Computed values

Within DFT-PBEsol, a foreign Zn atom on the (100) crystal face of Cu [#225] (non-reconstructed (9 -1 1) slab, steps ∥ [011], 11.4 Å terraces, 7.6 Å of step per Zn atom) (remark: the same calculation in r2SCAN+rVV10 missed its lab check; the binding is too near zero to tell its sign) is found to have an energetic preference for the best step site over the best terrace site (positive for accumulation at steps) of 0.02 eV, a shift in step-edge energy per unit length for terrace-to-step transfer of zinc of -3 meV/Å, a log₁₀(θ_step/θ_terrace) for the most favorable step and terrace sites in the dilute Boltzmann limit at 25 °C of 0.4, a log₁₀(θ_step/θ_terrace) for the most favorable step and terrace sites in the dilute Boltzmann limit at 200 °C of 0.2 and a log₁₀(θ_step/θ_terrace) for the most favorable step and terrace sites in the dilute Boltzmann limit at 400 °C of 0.2.
the reaction SiH3CH3* → SiH2CH3* + H* on Si-terminated C54-TiSi2(111) precovered with 4.4 CH3CH(CH3)O per nm² (1.36 nm² cell) was studied in r²SCAN+rVV10//rev-vdW-DF2 (remark: the same calculation in rev-vdW-DF2 missed its lab check on clean surfaces' barriers; the surface itself rearranges; the layer rearranges into a lower form than its reference; an adsorbed state may be short-lived; the layer has a lower arrangement that the search missed; the saddle has no imaginary mode on a rigid slab; counts from the reactant's rearranged layer; the top may be too high, as its layer is in a higher form than the reactant's; the search may have missed a lower arrangement of the layer; a reactant or product has no intact minimum), where its activation energy from the adsorbed reactant equals 1.17 eV.
Within transition-state theory on HSE06-D3(BJ)//r²SCAN+rVV10 with a CCSD(T) cluster correction, the etch step (*O)SiF3 + HCl(g) → *OH + SiClF3(g) (HCl breaking the last Si-O back bond; once the site has reacted with 2 HF) on (101) α-cristobalite SiO2 bearing 4.9 NH2 groups per nm² (1.63 nm² slab model) (remark: r2SCAN+rVV10 missed its lab check on barriers; a higher saddle may lie on the way; a proton is already shared or passed in the adsorbed state; the surface is metastable, as it has a lower form) is found to have a common logarithm of the rate coefficient in s⁻¹ for crossing the barrier from the adsorbed state at 25 °C of -18.2, a common logarithm of the rate coefficient in s⁻¹ for crossing the barrier from the adsorbed state at 250 °C of -4.8 and a common logarithm of the rate coefficient in s⁻¹ for crossing the barrier from the adsorbed state at 600 °C of 2.4.
A gain peak (mostly the O-H stretch of OH bonded to Mo and two Zr) in the infrared difference spectrum (after less before, reacting groups only, field normal to the surface, 20 cm-1 line width) of the step O-H* + MoO2Cl2 → O-MoO2Cl* + HCl on hydroxylated m-ZrO2(001) surface at a bridging OH coverage of 7.5 nm⁻² (A_cell = 1.1 nm²) was studied in r²SCAN+rVV10 (remark: not checked against measurements; the product may have lower forms), where its height-matched single-line IR intensity gained per simulation cell equals 8.2 km/mol.
Within r²SCAN with semicore states, the 90 O atoms in amorphous gallium zinc oxide with an atomic Ga:Zn ratio of 1:1 (defect-free, melt-quenched sample 6) (remark: such values missed their lab check; a learned potential made the glass) is found to have a mean absolute ¹⁷O quadrupolar coupling constant C_Q over all sites of 4.33 MHz, a mean absolute ¹⁷O C_Q of the 66 OM3 sites (M = metal) of 4.92 MHz and a mean absolute ¹⁷O C_Q of the 24 OM4 sites (M = metal) of 2.73 MHz.
Within RPBE//r²SCAN+rVV10, the removal of one surface atom as HfCl4(g) on HfO2 (amorphous, initially bare) after HCl adsorption to a surface coverage of 7.5 per square nanometer (A = 1.20 nm² per surface cell) (remark: not checked against measurements; a rebuilt layer, which a real surface needn't reach; an upper bound; one patch of a glass that a learned potential made) is found to have a minimum removal energy over the sites sampled, any ligands coming from the surface of 0.60 eV.
Within r²SCAN-D4//ωB97X-D3(BJ), an intermediate of the gas-phase ligand exchange Cu(P(CH3)3)Cp + AlCl3 → Cu(P(CH3)3)Cl + AlCpCl2 (singlet, with both the old and the new bonds) (remark: not checked against measurements) is found to have an enthalpy change from the free reactants at 298 K of -131.8 kJ mol⁻¹.
Within RPBE, InAs [#216] (shear plane (111), shear direction [-1-12], remaining stresses zero) is found to have a Cauchy shear stress at 21% shear strain of 4.57 GPa, a Cauchy shear stress at 24.5% shear strain of 5.07 GPa, a Cauchy shear stress at 28% shear strain of 5.41 GPa, a Cauchy shear stress at 31.5% shear strain of 5.47 GPa and a Cauchy shear stress at 35% shear strain of 5.31 GPa.